[r2SCAN+rVV10//rev-vdW-DF2] the sublimation 1/2 Cu2(C8H17N2O)2(s) → CuC8H17N2O(g) (C8H17N2O has SMILES COC(=NC(C)C)[N-]C(C)C), molecular crystal, space group P-1, 4 formula units per primitive cell (remark: the same calculation in rev-vdW-DF2 missed its lab check on differences between like compounds): static sublimation energy (no vibrations) = 324.0 kJ/mol, sublimation enthalpy at 298 K (estimated as the static energy minus 2RT) = 319.1 kJ/mol